| Crystal | Symmetry | Case | Method | Remark | Effective mass of electrons [m₀] |
|---|---|---|---|---|---|
| GeTi3O8 | Pmmm | - | PBE | - | 0.56 |
| ZnSnBr6 | - | freestanding sheet, biaxial in-plane strain ε = +4% | PW91 | - | 1.08 |
| K2PtC2 | P-3m1 | uniaxial strain ∥ [11-20]: +3%, transverse dimensions constant | PBE | doubtful | 0.25 |
| WMoSSe3 | P3m1 | +1% uniaxial deformation along [11-20] | PBE+D3(BJ) | doubtful | 0.55 |
| lead zirconate titanate 50/50 | P4mm | ε_biax = +1.2% in the (110) plane | PBEsol | doubtful | 0.82 |
| Sc2Ge2Te5 | P-3m1 | - | rev-vdW-DF2 | - | 0.46 |
| lutetium orthoaluminate | P63/mmc | - | PBE+D3(BJ) | - | 0.37 |
| TiSi3O8 | P3m1 | - | optB88-vdW | doubtful | 4.59 |
| Sr2ScTaO6 | Amm2 | - | mBJ | doubtful | 0.59 |
| BaSnHf2O6 | P4/mmm | 5 GPa | LDA | doubtful | 0.83 |
| InB2P3 | R3 | - | r2SCAN | - | 0.37 |
| ordered W0.5Mo0.5O3 | Amm2 | - | RPBE | - | 0.48 |
| scandium orthoaluminate | R3 | -1.5% (0001) biaxial strain, out-of-plane dimension fixed | LDA | doubtful: the k-points may have missed a band edge, or a crossing of bands | 2.53 |
| InGaO3 | R3c | - | PBEsol | - | 0.18 |
| InVC2 | P63mc | - | PBEsol | - | 0.79 |
| Sc2GaAlO6 | R3 | [0001], [1-100] shear strain component = +1.5% | PBE | doubtful | 2.33 |